Crystal, Space group, Theory, Phonon-limited in-plane resistivity ρab at 300 K [μΩ-cm], e-ph resistivity at 300 K (I ∥ c) [μΩ-cm], Total EPC strength λ, Electron mean free path at 300 K [nm]
Ca4CdAs, "P4/mmm, tetragonal", r²SCAN, 23.00, 99.69, 0.185, 11.24